ωB97M-V/SMD//B3LYP-D4 with no outer waters predicts that the aqueous-phase reaction [Pd(C2H8N2)(H2O)2]²⁺ + C2H8N2 → [Pd(C2H8N2)2]²⁺ + 2 H2O (ligand, in any protonation state: ethylenediamine) (remark: this method missed its lab check; the method's mean absolute error on like measurements is 9.3 log units) has a common logarithm of the equilibrium binding constant at 25 °C of 24.7 and a standard Gibbs energy of reaction (ΔrG°) at 25 °C of -140.7 kJ/mol.

LC-ωPBE-D3(BJ)/SMD//B3LYP-D4 predicts that the reaction HOCl + GeH(GeH3)3 → HCl + Ge(OH)(GeH3)3 in aqueous solution (un-ionized molecules at 1 M in pure water, without explicit solvation) (remark: checked against only a few measurements) has a G(products) − G(reactants) at 25 °C of -267.4 kJ/mol.